DFT results

amorphous-phase InGaZnO4, O atom (bonded to 1 In, 2 Ga and 1 Zn; 3.79 Å from the defect) at interstitial H (charge -1; as H on metal; nearest metals Zn at 1.7 Å, Ga at 1.7 Å, Zn at 2.7 Å, Ga at 3.2 Å and Ga at 3.2 Å) by LAK on r²SCAN geometries (remark: such values missed their lab check; a learned potential made the glass; usually not the lowest form at this charge) → C_Q(¹⁷O) 2.80 MHz